With r²SCAN, we obtain for CaBiF5 (C2/c) an average distance between Ca and its 8 nearest neighbours of 2.484 Å.